Computed values

| crystal | symmetry | case | theory | remark | result |
|---|---|---|---|---|---|
| Ca<sub>3</sub>ZrTa<sub>3</sub>N<sub>8</sub> | No. 166 | neutral Ta-site vacancy, 30-atom supercell, referenced to the pure elements | SOGGA | doubtful: it includes the strain energy of another functional's geometry | E<sub>f</sub> 9.90 eV |
| RhSn<sub>4</sub> (110) surface | No. 142 | 6.6 Å thick | DFT-PBEsol | - | surface energy γ 0.82 J m⁻² |
| Mg<sub>5</sub>Rh<sub>4</sub>In | No. 123 | neutral Mg self-interstitial, 40-atom supercell, referenced to the pure elements | PET-OMat-S (machine-learned potential) | - | E<sub>f</sub> 2.64 eV |
| MoSiC<sub>2</sub> | No. 115 | - | DFT-PBEsol | - | electronic density of states near the Fermi level (within about 0.4 eV) 0.635 states/eV per atom; polycrystalline shear modulus in the Voigt-Reuss-Hill approximation 65.62 GPa; Young's modulus (Voigt–Reuss–Hill average) 178.8 GPa; elastic stiffness constant C<sub>11</sub> 337.1 GPa; elastic stiffness constant C<sub>12</sub> 113.7 GPa; elastic stiffness constant C<sub>13</sub> 178.0 GPa |
| NbPd (100) surface | No. 12 | 9.1 Å thick | DFT-HSE06 | - | workfunction 4.25 eV |
| cryolite-type Na<sub>3</sub>NiF<sub>6</sub> | - | Cl dopant on a F site (site 2 of 3), on 1 of 24 sublattice sites | DFT-HSE06 | doubtful: the cells may differ in a second way, such as a distortion that only some of them made, so their differences needn't come from the stated change | unit-cell parameter a 5.515 Å; unit-cell parameter b 5.763 Å; length of lattice vector c 9.608 Å; mean distance between the dopant and the closest atom 2.173 Å |
| ZrNbGa | I4/mmm | Cd substituting for Ga, 1 in 10 | r2SCAN+SOC | - | electronic density of states near the Fermi level (within about 0.4 eV) 0.763 states/eV per atom |
| Ge | No. 96 | Sn on a lattice site (site 1 of 2), on 1 of 48 sublattice sites | r2SCAN+rVV10 | doubtful: it includes the strain energy of another functional's geometry | substitution energy 0.33 eV |